Mn-Sn compound Mn3Sn (space group P63/mmc, No. 194), (0001) surface, 6.5 Å film
functional: MACE-MPA-0 (machine-learned potential)
surface energy γ: 1.22 J m⁻²

lanthanum ruthenium arsenide (LaRu2As2) (space group I4/mmm, No. 139), (100) surface, 4.2 Å film
functional: DFT (r2SCAN)
surface energy γ: 1.32 J m⁻²

(110)-oriented double perovskite LiBa2ReO6 surface, 5.7 Å film
functional: MACE-MPA-0+D3(BJ) (machine-learned potential)
surface energy γ: 0.91 J m⁻²

(0001)-oriented α-bismuth surface, 15.5 Å film
functional: MACE-MPA-0 (machine-learned potential)
surface energy γ: 0.16 J m⁻²
expt.: Bi (phase not stated): mean surface energy = 0.5 J/m² (513 K)

(101)-oriented platinum(II) sulfide surface (space group P42/mmc, No. 131), 9.0 Å film
functional: DFT-PBEsol
surface energy γ: 0.94 J m⁻²

(001)-oriented zirconium titanate surface (space group P2/c, No. 13), 10.2 Å film
functional: SevenNet-l3i5 (machine-learned potential)
surface energy γ: 0.93 J m⁻²

(111)-oriented alpha′-Ag3In surface, 14.7 Å film
functional: DFT (LDA)
remark: doubtful: it includes the strain energy of another functional's geometry
surface energy γ: 1.00 J m⁻²

(100)-oriented BaFe2PAs surface (space group I4mm, No. 107), 7.7 Å film
functional: PET-OMat-S (machine-learned potential)
surface energy γ: 1.08 J m⁻²